First-principles data

crystal  space group  theory  valence spin splitting [meV]  valence spin splitting coefficient α [eV Å]  conduction spin splitting [meV]  conduction spin splitting coefficient α [eV Å]
triclinic BaAu(HF2)F4  No. 2  r²SCAN+SOC  0.00  0.00  0.00  0.00
Rb2Au2ZrTe4  C222  r²SCAN+SOC  11  0.30  11  0.27